Calculated properties

wurtzite AlN (space group P63mc), (B_{Al} + S_{N}) complex, charge +1, atom: B with 3 N at 1.60 Å and 1 S at 2.06 Å, part of the defect by r²SCAN ΔSCF (remark: such values missed their lab check, which had only other elements) => B 1s core-level shift with respect to B_Al in the 0 charge state 0.51 eV, B 1s BE shift due to initial-state effects, relative to the B-on-Al defect at q = 0 0.52 eV, core-hole screening contribution to the B 1s binding-energy shift with respect to substitutional B_Al with charge 0 -0.01 eV